{"compound": "a-SiO2 with an OH site density of 4.1 sites/nm²", "system": "reaction MoOF4 → MoOF3* + F* at a full inhibitor layer of acetic acid (bound by AcOH + OH* → C2H3O2* + H2O; 3.4 per nm²), 1.45 nm² cell, gas at 10 Pa", "method": "transition-state theory on rev-vdW-DF2//r2SCAN+rVV10", "remark": "not checked against measurements; one patch of a glass that a learned potential made; the product can fall back, so it assumes a further step that takes 1 s; the slab has a lower form; with estimated vibrations", "log10 of the net turnover frequency in s⁻¹ at 250 °C, neglecting competing reactions": -19.5, "log10 of the net turnover frequency in s⁻¹ at 400 °C, neglecting competing reactions": -18.3, "log10 of the net turnover frequency in s⁻¹ at 550 °C, neglecting competing reactions": -17.5}
{"compound": "amorphous Si3N4 with 4.3 NH2 and 4.3 NH per nm²", "system": "reaction [C2H3O2]* + Ru(dmpd)2 → dmpd* + [C2H3O2]Ru(dmpd) (Ru(dmpd)2 = bis(2,4-dimethylpentadienyl)ruthenium) at a full inhibitor layer of acetic acid (bound by AcOH + NH2* → C2H3O2* + NH3; 4.3 per nm²), less one molecule per cell,, 1.16 nm² cell, gas at 10 Pa", "method": "transition-state theory on optB88-vdW//r2SCAN+rVV10", "remark": "not checked against measurements; from a constrained structure, not a true saddle; its edge-sharing tetrahedra may be unusually reactive; one patch of a glass that a learned potential made; the final products' energy is unknown; the slab has a lower form; with estimated vibrations", "log10 of the net turnover frequency in s⁻¹ at 150 °C, neglecting competing reactions": -43.1, "log10 of the net turnover frequency in s⁻¹ at 250 °C, neglecting competing reactions": -35.3, "log10 of the net turnover frequency in s⁻¹ at 350 °C, neglecting competing reactions": -29.9}